Task: estimate the r²SCAN+rVV10 result for a slab model of the monoclinic Hf<sub>0.5</sub>Zr<sub>0.5</sub>O<sub>2</sub> (111) surface (P21/c, free-standing, 5 cation layers) (hafnium planes alternating with zirconium planes, each surface having 4 oxygen atom(s) per 49 Å² cell replaced with 2 fluorine atoms apiece) (remark: not checked against measurements).
Answer: out-of-plane distance between metal-ion layers 1 and 2, numbered from the termination with the higher vacuum level 2.906 Å, out-of-plane distance between metal-ion layers 2 and 3, numbered from the termination with the higher vacuum level 2.827 Å, out-of-plane distance between metal-ion layers 3 and 4, numbered from the termination with the higher vacuum level 2.828 Å and out-of-plane distance between metal-ion layers 4 and 5, numbered from the termination with the higher vacuum level 2.833 Å

Q: What does r²SCAN+rVV10 give for a slab model of the monoclinic HfO<sub>2</sub> (110) surface (P21/c, free-standing, 8 cation layers) (38 Å² surface cell, 1 H<sub>2</sub>O added to each of the top and bottom faces) (remark: not checked against measurements)?
A: The d_1,2 (cation layers numbered from the surface, mean of both surfaces) is 1.337 Å, the d_2,3 (cation layers numbered from the surface, mean of both surfaces) is 2.200 Å, the d_3,4 (cation layers numbered from the surface, mean of both surfaces) is 1.458 Å and the d_4,5 (cation layers numbered from the surface, mean of both surfaces) is 2.143 Å.

Task: estimate the r²SCAN+rVV10 result for a free-standing (001) film of 6 cation layers cut from polar orthorhombic (Pca21) ZrO2 (polar axis c, with 1 × (F⁻ added on the positive face and H⁺ added on the negative face) per 27 Å² cell) (remark: not checked against measurements).
Answer: cation interlayer distance d_1,2, counted from the positive polar face 2.406 Å, cation interlayer distance d_2,3, counted from the positive polar face 2.521 Å, cation interlayer distance d_3,4, counted from the positive polar face 2.526 Å, cation interlayer distance d_4,5, counted from the positive polar face 2.553 Å and cation interlayer distance d_5,6, counted from the positive polar face 2.509 Å